r2SCAN meta-GGA run on GdSeI (Pmmn) finished: density = 5.21 g cm⁻³, ΔE vs. competing phases = -16 meV/atom, E_coh per atom = 4.53 eV atom⁻¹